the reaction cyclo[CH(SiI2)CHCHCHCH]* → cyclo[CH(SiI)CHCHCHCH]* + I* on Si-terminated hexagonal MoSi2(10-11) by harmonic transition-state theory on optB88-vdW//rev-vdW-DF2 (remark: the same calculation in rev-vdW-DF2 missed its lab check on barriers; the surface itself rearranges; the saddle has no imaginary mode on a rigid slab; the barrier may be too low, as DFT didn't follow the whole path) → log10 of the forward rate constant in s⁻¹ at 200 °C 11.1, log10 of the forward rate constant in s⁻¹ at 300 °C 11.4, log10 of the forward rate constant in s⁻¹ at 400 °C 11.5, lg(k<sub>rev</sub>/s⁻¹) at 300 °C, site-normalised, unit coverages 2.4
the reaction cyclo[C(CH3)CH2CH2CH2CH2]* → cyclo[C(CH3)CH2CH2CH2CH]* + H* on Sc/Si-terminated ScSi(010) (axes c < a < b) by harmonic transition-state theory on rev-vdW-DF2 (remark: this method missed its lab check on barriers) → log10 of the forward rate constant in s⁻¹ at 200 °C 6.3, log10 of the forward rate constant in s⁻¹ at 300 °C 7.5, log10 of the forward rate constant in s⁻¹ at 400 °C 8.4, lg(k<sub>rev</sub>/s⁻¹) at 300 °C, site-normalised, unit coverages 7.6
reaction Ni(Me-amd)2* → Ni(CH3NC(CH3)NCH2)(Me-amd)* + H* on Al-terminated Ni2Al3(10-11), Me-amd: N,N'-dimethylacetamidinate by harmonic transition-state theory on RPBE//rev-vdW-DF2 (remark: the barrier may be too low, as DFT didn't follow the whole path) → log10 of the forward rate constant in s⁻¹ at 200 °C 0.7, log10 of the forward rate constant in s⁻¹ at 300 °C 2.9, log10 of the forward rate constant in s⁻¹ at 400 °C 4.5, lg(k<sub>rev</sub>/s⁻¹) at 300 °C, site-normalised, unit coverages -2.0, log10 of the reaction probability per incident gas molecule at 300 °C 0.0
reaction Ir(MeCp)(cod)* + O* → Ir(MeCp)* + cyclo[CH(O)CH2CH2CHCHCH2CH2CH]* on Ir(211), cod: 1,5-cyclooctadiene by harmonic transition-state theory on optB88-vdW//rev-vdW-DF2 (remark: the same calculation in rev-vdW-DF2 missed its lab check on barriers; an adsorbate's ring lies on the surface, and has nearly left its metal; a much lower path may exist) → log10 of the forward rate constant in s⁻¹ at 200 °C, per site at unit coverages -16.4, log10 of the forward rate constant in s⁻¹ at 300 °C, per site at unit coverages -11.0, log10 of the forward rate constant in s⁻¹ at 400 °C, per site at unit coverages -7.2
the reaction SiH3CH3* → SiH2CH3* + H* on Ni-terminated δ-Ni2Si(100) (axes b < a < c) precovered with 5.7 CO per nm², 1.05 nm² cell by harmonic transition-state theory on rev-vdW-DF2 (remark: this method missed its lab check on clean surfaces' barriers; the layer rearranges into a higher form than its reference, and a lower one may exist; no saddle was found on the path) → log10 of the forward rate constant in s⁻¹ at 200 °C 12.7, log10 of the forward rate constant in s⁻¹ at 300 °C 12.8, log10 of the forward rate constant in s⁻¹ at 400 °C 12.9, lg(k<sub>rev</sub>/s⁻¹) at 300 °C, site-normalised, unit coverages 13.1, log10 of the reactive sticking coefficient at 300 °C, neglecting site blocking by the layer 0.0
surface reaction BH<sub>2</sub>OC(CH<sub>3</sub>)(CHC(CH<sub>3</sub>)(O))_ads → acac_ads + BH<sub>2</sub>_ads on Mo(111), acac: acetylacetonate by harmonic transition-state theory on r2SCAN+rVV10//rev-vdW-DF2 (remark: the same calculation in rev-vdW-DF2 missed its lab check on barriers; a lower, chelated state may have been missed) → log10 of the forward rate constant in s⁻¹ at 200 °C 9.0, log10 of the forward rate constant in s⁻¹ at 300 °C 9.6, log10 of the forward rate constant in s⁻¹ at 400 °C 10.1
decomposition of CH<sub>2</sub>NH<sub>2</sub>* into CHNH<sub>2</sub>* and H* over Ni/Si-terminated NiSi(010) (lattice constants ordered b < a < c) by harmonic transition-state theory on optB88-vdW//rev-vdW-DF2 (remark: the same calculation in rev-vdW-DF2 missed its lab check on barriers) → log10 of the forward rate constant in s⁻¹ at 200 °C 0.5, log10 of the forward rate constant in s⁻¹ at 300 °C 2.9, log10 of the forward rate constant in s⁻¹ at 400 °C 4.6, lg(k<sub>rev</sub>/s⁻¹) at 300 °C, site-normalised, unit coverages 4.5
the reaction Al(CH3CH(CH2)CH3)2* + CuCl* → Al(CH3CH(CH2)CH3)2Cl* + Cu* on Al/Cu-terminated η2-CuAl(001) (axes b < c < a) by harmonic transition-state theory on r2SCAN+rVV10//rev-vdW-DF2 (remark: the same calculation in rev-vdW-DF2 missed its lab check on barriers) → log10 of the forward rate constant in s⁻¹ at 200 °C, per site at unit coverages 9.3, log10 of the forward rate constant in s⁻¹ at 300 °C, per site at unit coverages 9.9, log10 of the forward rate constant in s⁻¹ at 400 °C, per site at unit coverages 10.4, lg(k<sub>rev</sub>/s⁻¹) at 300 °C, site-normalised, unit coverages 11.5